Calculations on a N–Zn defect pair (NO–ZnAl) in α-Al<sub>2</sub>O<sub>3</sub> [R-3c] (charge 0, spin 1, about C1 symmetry, nucleus: O with 4 Al at 1.85 to 2.01 Å, 2.63 Å from the atom with the most spin) with DD-PBE0 on HSE06 geometries yield an isotropic ¹⁷O hyperfine constant A<sub>iso</sub> of -4.96 MHz, a ¹⁷O dipolar hyperfine coupling T (A∥ = a<sub>iso</sub> + 2T) of -3.79 MHz, a ¹⁷O nuclear quadrupole coupling e²Qq/h of 2.08 MHz and a net spin within the atom's Voronoi cell of 0.038 electrons. With HSE06, we obtain for Fe on Ga's site next to In on Ga's site in beta-Ga2O3 [C2/m] (charge +1, spin 2, on the Ga site with 6 O at a mean 2.00 Å and the Ga site with 6 O at a mean 2.00 Å, about C1 symmetry, nucleus: O with 1 Fe at 1.82 Å, 1 Ga at 1.89 Å and 1 In at 2.17 Å, 1.82 Å from the atom with the most spin) (remark: the ground state is unsure) an isotropic ¹⁷O hyperfine constant A<sub>iso</sub> of -7.27 MHz, a ¹⁷O dipolar hyperfine coupling T (A∥ = a<sub>iso</sub> + 2T) of 4.56 MHz, a ¹⁷O nuclear quadrupole coupling e²Qq/h of -5.86 MHz, an EFG asymmetry (V<sub>xx</sub> − V<sub>yy</sub>)/V<sub>zz</sub> of 0.80, a net spin within the atom's Voronoi cell of 0.032 electrons and a local s-channel spin population (PAW-sphere projection) of 0.003 electrons. Calculations on a Hf–O defect pair (Hf<sub>Si</sub>–O<sub>i</sub>) in α-quartz O<sub>2</sub>Si (charge +2, spin 1, about C1 symmetry, nucleus: O with 1 Si at 1.62 Å and 1 Hf at 1.93 Å, 2.57 Å from the atom with the most spin) with DD-PBE0 on HSE06 geometries yield an isotropic ¹⁷O hyperfine constant A<sub>iso</sub> of -4.48 MHz, a ¹⁷O dipolar hyperfine coupling T (A∥ = a<sub>iso</sub> + 2T) of -2.08 MHz, a ¹⁷O nuclear quadrupole coupling e²Qq/h of -3.47 MHz and a net spin within the atom's Voronoi cell of 0.019 electrons. With HSE06, we obtain for a Sn–Y defect pair (SnHf–YHf) in baddeleyite-type HfO<sub>2</sub> (charge +1, spin 1, about C1 symmetry, nucleus: O with 2 Hf at 2.11 to 2.20 Å and 1 Y at 2.25 Å, with the most spin) an isotropic ¹⁷O hyperfine constant A<sub>iso</sub> of -21.5 MHz, a ¹⁷O dipolar hyperfine coupling T (A∥ = a<sub>iso</sub> + 2T) of -58.9 MHz, a ¹⁷O nuclear quadrupole coupling e²Qq/h of -14.1 MHz, an EFG asymmetry (V<sub>xx</sub> − V<sub>yy</sub>)/V<sub>zz</sub> of 0.09, a net spin within the atom's Voronoi cell of 0.789 electrons and a local s-channel spin population (PAW-sphere projection) of 0.011 electrons.